DFT results

At the DFT (r2SCAN) level, Y<sub>3</sub>GaS<sub>2</sub> (yttrium gallium sulfide) (space group Immm, No. 71) shows an yttrium 4d occupation number per atom of 2.0, a gallium 4s occupation number per atom of 1.2, a barycentre of the filled part of the Ga 4s band referenced to the Fermi energy of -6.10 eV, a gallium 4p occupation number per atom of 2.4, a barycentre of the filled part of the Ga 4p band referenced to the Fermi energy of -1.23 eV and a sulfur 3p occupation number per atom of 4.7.
According to DFT (r2SCAN), Ge3 Pt4 Sb1 Y2 (space group P-4m2, No. 115) has an interband part of Im ε(ω) at a photon energy of 0.5 eV of 60, an interband part of Im ε(ω) at a photon energy of 0.75 eV of 25, an interband part of Im ε(ω) at a photon energy of 1 eV of 18, an interband part of Im ε(ω) at a photon energy of 1.25 eV of 21, an interband part of Im ε(ω) at a photon energy of 1.5 eV of 20 and an interband part of Im ε(ω) at a photon energy of 2 eV of 17.
According to r²SCAN+rVV10, MgSO<sub>4</sub>·5H<sub>2</sub>O (space group P-1, No. 2) has a hydrogen 1s occupation number per atom of 0.4, an occupied H 1s band centre relative to the VBM of -6.51 eV, a sulfur 3p occupation number per atom of 1.2, an occupied S 3p band centre relative to the VBM of -5.76 eV, an oxygen 2p occupation number per atom of 5.0 and an occupied O 2p band centre relative to the VBM of -3.00 eV.
According to r²SCAN shifted to the HSE06 gap, Y<sub>2</sub>ZnRhO<sub>6</sub> (yttrium zinc rhodium oxide) (space group P2<sub>1</sub>/c, No. 14) has a computed absorption onset energy minus bandgap of 0.00 eV, a threshold energy for direct absorption of 10 per micrometer of 1.60 eV, a direct absorption coefficient at 589 nm of 11 per μm and an ideal solar cell efficiency for a 0.5 μm thick absorber with direct absorption only of 29.4 %.
According to r²SCAN+rVV10, Na<sub>3</sub>Sn<sub>2</sub>TaSe<sub>6</sub> (sodium tin tantalum selenide) (space group C2/m, No. 12) has an electric field gradient V<sub>zz</sub> at Sn of 1.27 ×10²¹ V/m², an EFG asymmetry parameter η at the Sn site of 0.30, an electric field gradient V<sub>zz</sub> at Ta of 3.06 ×10²¹ V/m², an EFG asymmetry parameter η at the Ta site of 0.97, a Ta quadrupolar coupling magnitude of 235 MHz and a highest-frequency Ta NQR line of 45.2 MHz.
According to DFT (r2SCAN), Sc<sub>3</sub>ZnC (scandium zinc carbide) (space group Pm-3m, No. 221) has a magnetic moment per atom of 0.2 Bohr magnetons per atom.
At the r²SCAN+rVV10 level, NaSr2InCl6 (space group R3) shows an electric field gradient V<sub>zz</sub> at Na of 0.132 ×10²¹ V/m², an EFG asymmetry parameter η at the Na site of 0.00, a Na quadrupolar coupling magnitude of 0.333 MHz, a highest-frequency Na NQR line of 0.166 MHz, an electric field gradient V<sub>zz</sub> at In of 2.69 ×10²¹ V/m² and an EFG asymmetry parameter η at the In site of 0.00.
According to DFT (r2SCAN), Rb<sub>4</sub>NpPu<sub>3</sub>O<sub>8</sub> (rubidium neptunium plutonium oxide) (space group R-3m, No. 166) has a shortest Pu–O bond length of 2.39 angstrom, a shortest Np–O bond length of 2.40 angstrom and a shortest Rb–O bond length of 2.95 angstrom.
At the r²SCAN with spin–orbit coupling level, Ag1 Al1 O8 Se2 (space group P-3, No. 147) shows a r2SCAN-calculated gap including spin-orbit effects of 2.93 eV.
According to DFT (r2SCAN), CuRh(SO4)2 (space group C2/m) has a Cu magnetic moment of 0.30 μB and a Rh magnetic moment of -0.27 μB.
According to DFT (r2SCAN), BiPt3O6 (space group Cmmm) has a ratio of absorption cross-section to particle volume for a small sphere suspended in water at wavelengths of 400 to 700 nm of 10 μm²/μm³ and a ratio of absorption cross-section to particle volume for a small sphere suspended in water at wavelengths of 700 to 1350 nm of 8.0 μm²/μm³.
According to r²SCAN shifted to the HSE06 gap, Pa(BH4)3 (space group Fm-3c) has a zero-frequency electronic refractive index of 2.16, an ε<sub>∞</sub> of 4.66, a refractive index n (λ = 589 nm) of 1.50, a threshold energy for direct absorption of 1 per micrometer of 1.04 eV, a computed absorption onset energy minus bandgap of 0.01 eV and a threshold energy for direct absorption of 10 per micrometer of 1.07 eV.
At the DFT (r2SCAN) level, Na2Ge3P3 (space group C2/m) shows a pressure coefficient of the band gap dE_g/dP of -25.8 meV/GPa, a computed band gap volume deformation potential of 0.80 eV, a computed V(∂E<sub>g</sub>^dir/∂V) of 0.96 eV and a bulk modulus −V(∂P/∂V) of 31.0 GPa.
At the DFT (r2SCAN) level, NiCu5Ga2 (space group Pbam) shows a width of the hyperbolic region of 0.00 eV and an average interband ε₂ between 800 and 2500 nm of 29.
At the r²SCAN+U level, CsLiUI6 (space group P-31c) shows an average partial charge on cesium by Bader partitioning of 0.87 e, an average partial charge on lithium by Bader partitioning of 0.91 e, an average partial charge on uranium by Bader partitioning of 2.05 e and an average partial charge on iodine by Bader partitioning of -0.64 e.
According to r²SCAN+rVV10, KTlAgCl<sub>6</sub> (potassium thallium silver chloride) (space group C2, No. 5) has a shortest Ag–Cl bond length of 2.46 angstrom, a shortest Tl–Cl bond length of 2.50 angstrom and a shortest K–Cl bond length of 3.08 angstrom.